{"formula": "diamond-cubic Ge", "sg": "Fd-3m", "case": "Bi on Ge's site next to S on Ge's site, at the measured lattice, charge 0, spin 1/2, about Cs symmetry, nucleus: Ge with 4 Ge at 2.45 Å, 4.0 Å from the atom with the most spin, mean of 2 alike", "xc": "r2SCAN on HSE06 geometries", "remark": "this charge is never the stable one; sensitive to the k-mesh; the isotropic part lacks core polarization", "⁷³Ge isotropic HF parameter a [MHz]": -25.5, "⁷³Ge axial hyperfine parameter b (defined by A∥ = a + 2b) [MHz]": -1.82}
{"formula": "zinc-blende SiGe", "sg": "F-43m", "case": "Hg on Si's site, an ordered alloy, charge -1, spin 1/2, about Cs symmetry, nucleus: Ge with 3 Si at 2.37 to 2.38 Å and 1 Hg at 2.63 Å, with the most spin", "xc": "r2SCAN on HSE06 geometries", "remark": "sensitive to the k-mesh; the isotropic part lacks core polarization", "⁷³Ge isotropic HF parameter a [MHz]": -38.5, "⁷³Ge axial hyperfine parameter b (defined by A∥ = a + 2b) [MHz]": -15.1}
{"formula": "alpha-quartz GeO2", "case": "N replacing O complexed with N replacing O, charge -1, spin 1/2, about C1 symmetry, nucleus: Ge with 1 N at 1.75 Å and 3 O at 1.77 to 1.79 Å, 4.39 Å from the atom with the most spin", "xc": "PBEsol on HSE06 geometries", "remark": "this charge is never the stable one; the isotropic part lacks core polarization", "⁷³Ge isotropic HF parameter a [MHz]": -16.3, "⁷³Ge axial hyperfine parameter b (defined by A∥ = a + 2b) [MHz]": -1.14}